{"formula": "Nb2Pt3", "sg": "C2/m", "case": "Au substituting for Pt (next to 8 Nb and 4 Pt), 1 in 21", "xc": "SevenNet-0 (machine-learned potential)", "ΔE_sub [eV]": 1.02}
{"formula": "monazite-type CaSO4", "case": "Se substitutional on S (SeS), 1 in 4", "xc": "HSE06 hybrid DFT", "ΔE_sub [eV]": 3.58}